First-principles data

Within r²SCAN+rVV10, rhombohedral Mg1 Sb2 Te4 in No. 166 is found to have an avg. Bader vol. (Mg) of 6.9 Å^3, an avg. Bader vol. (Sb) of 25.5 Å^3 and an avg. Bader vol. (Te) of 40.1 Å^3.
Within r²SCAN+rVV10 shifted to the HSE06 gap, orthorhombic H4 I3 N1 in No. 62 is found to have a computed offset of the absorption onset above the band gap of 0.07 eV, a direct absorption edge (α = 10 μm⁻¹) of 2.70 eV, an α at 589 nm (direct transitions only) of 0.00 per μm and an ideal solar cell efficiency η (thickness L = 0.5 μm, direct absorption) of 9.4 %.